Computed values

At the HSE06 level, Si_C near the 4H-SiC(11̄00)/SiO₂ interface (distance to interface 2 = 0.2 Å, in a-SiO₂, nearest neighbors 1 × O, 3 × Si) (remark: one site in one model; its depth differs with its charge; this method missed its lab check) shows a +2/+1 trap level above the valence band edge of 4H-SiC of 0.11 eV, a +2/+1 transition level below the CBM of 4H-SiC of 3.02 eV, a (+2/+1) charge transition level above the VBM of amorphous SiO₂ of 2.61 eV, an energy from the +2/+1 transition level up to the amorphous SiO₂ CBM of 4.87 eV, a +1/0 trap level above the valence band edge of 4H-SiC of 0.59 eV and a +1/0 transition level below the CBM of 4H-SiC of 2.55 eV.